Crystal  System  Theory  Remark  Result
underdense amorphous InGaZnO$_{4}$ of density 4.75 g/cm³  O atom (neighbours Ga at 1.86 Å (which has 4 O), Ga at 1.95 Å (4 O), In at 2.05 Å (5 O)), defect-free, quenched sample 1, 1 eV broadening, energy scale calibrated to ZnO's measured peak  LAK with a full core hole on r²SCAN geometries  such values missed their lab check; a learned potential made the glass  O K-edge XANES onset energy at σ = 0.25 Mb 531.94 eV; O K-edge absorption centroid position in the 528–548 eV window 538.51 eV; E$_{peak}$ (O K-edge XAS, peak 1 of 2) 534.3 eV; E$_{peak}$ (O K-edge XAS, 2nd of 2 peaks) 538.2 eV
amorphous mixed oxide of indium, gallium and zinc in the atomic proportions 10:1:1  hydroxyl's O at interstitial H (charge +1)  r²SCAN with half a core hole  such values missed their lab check; a learned potential made the glass; some sites aren't minima in HSE06; some sites include a lasting rearrangement of the glass  mean O K-edge absorption onset over 15 sites (cross-section threshold 0.25 Mb, 1 eV broadening, calibrated to the measured ZnO peak) 533.32 eV; oxygen K-edge X-ray absorption threshold, lowest of 15 sites, taken where the cross section reaches 0.25 Mb with 1 eV broadening and calibration against the measured peak of ZnO 532.76 eV; maximum O K-edge absorption onset over 15 sites (cross-section threshold 0.25 Mb, 1 eV broadening, calibrated to the measured ZnO peak) 533.75 eV; 1σ spread in the O K-edge onset energy across 15 sites 0.35 eV; ⟨E$_{onset}$⟩ of the O K edge (mean of 4 sites coordinated to 2 In, σ$_{abs}$ = 0.25 Mb, broadening 1 eV, aligned to exp. ZnO peak) 533.22 eV; mean E$_{onset}$ at the O K edge (4 sites bonded to 2 In + 1 Zn, threshold 0.25 Mb, broadening 1 eV, calibrated to expt. ZnO peak) 533.50 eV